Ba2SrCl6 (barium strontium chloride) [P-62m, hexagonal]; PBE+D4; volume: 28.2 Å³/atom
Cs2ScInF6 (cesium scandium indium fluoride) [Fm-3m, cubic], (110) slab, film thickness 13.4 Å; PBE; surface energy: 0.11 J/m2
BaSi2 (barium silicide) [P6/mmm, hexagonal], (11-20) slab, film thickness 10.3 Å; PBEsol; surface energy: 0.49 J/m2
Ta2O5 (ditantalum pentoxide) [Cmmm, orthorhombic], N atom occupying an O lattice site (site 1 of 3), substituted fraction x = 1/20; SevenNet-l3i5 (machine-learned potential); substitution energy: 5.07 eV
h-magnesium monoxide [P63/mmc, hexagonal], (10-10) slab, film thickness 12.2 Å; HSE06; ionization energy: 6.38 eV; vs lab value: MgO (Fm-3m): ionisation energy = 9.1 eV (UPS)
GaScAl2O6 (gallium scandium aluminum oxide) [R3, rhombohedral], Ge atom occupying a Sc lattice site, substituted fraction x = 1/4; PBE; net spin moment of the cell: 1 μB; largest spin moment on one atom: 0.666 μB
CaCoNiP2 (calcium cobalt nickel phosphide) [I-4m2, tetragonal], (100) slab, film thickness 7.7 Å; PW91; density of states within about 0.2 eV of the Fermi level: 0.586 states/eV per atom; largest spin moment on one atom: 0.000 μB
ordered Ge1.5Si1.5N4 [C2, monoclinic], neutral Ge vacancy (site 1 of 2), 28-site supercell, all Δμ = 0 relative to the elemental phases; PET-OMat-S (machine-learned potential); defect formation energy: 7.78 eV
Ni2GaSb [Pmn21], (100) surface, 7.3 Å film; PET-OMat-S (machine-learned potential); surface energy: 1.01 J/m2
SnGeRhVTe6, sheet; PBE (remark: doubtful: the cell and its end members may not have kept one structure); energy of mixing from Ge2RhVTe6 and Sn2RhVTe6 as such sheets: 3.146 meV/atom
Ti2TaPd3Si3 [Amm2]; PBEsol; volume: 14.6 Å³/atom
ordered GeS0.5Se0.5 [P21/m, monoclinic], two-dimensional crystal, 3-layer; rev-vdW-DF2; electron affinity: 3.78 eV